DFT results

| Crystal | Space group | Case | Theory | Nearest-neighbour Ag–Se distance, charge state -2 [Å] | off-centre displacement of the Ag atom at charge -2 [Å] |
|---|---|---|---|---|---|
| rhombohedral Bi2Se3 | R-3m | Ag on Bi's site | HSE06 | 2.60 | 1.03 |